{"compound": "Tl3InCu2Cl4Br4", "space_group": "Amm2", "method": "PET-OMAD-S (machine-learned potential)", "remark": "doubtful: the cell and its end members may not have kept one structure", "enthalpy of mixing ΔH_mix from the I4/mmm end members Tl2CuCl2Br2 and In2CuCl2Br2 [meV atom⁻¹]": -1.749}